First-principles data

Task: estimate the r²SCAN result for an O atom (bonded to 1 Ga and 2 Zn; 2.89 Å from the defect) at an O vacancy holding one H (charge -1; as H on metal; the missing O was bonded to 2 In and 1 Ga; nearest metals Ga at 1.7 Å, In at 1.9 Å, Ga at 3.3 Å, Zn at 3.6 Å and In at 3.7 Å) in underdense amorphous InGaZnO4 of density 4.75 g/cm³ (remark: not checked against measurements; a learned potential made the glass; it may ionize in a larger cell; metals trap two of the electrons, and in HSE06 such forms are almost never as stable as charge +1; without the cell's charged background, about 0.2 eV higher per unit of positive charge; with the core hole its sign may differ).
Answer: initial-state O 1s core-level shift (CLS) from the mean O binding energy in the defect-free film -0.23 eV and defect-induced initial-state shift in the O 1s binding energy of the same atom -0.06 eV